Simulation summary

formula, space group, functional, remark, "energy of mixing ΔE_mix (reference states: Mg₄SnSiO₈ and Zn₄SnSiO₈, both in space group F-43m) [meV atom⁻¹]"
Mg1 O8 Si1 Sn1 Zn3, R3m, DFT-HSE06, doubtful: it includes the strain energy of another functional's geometry, -2.135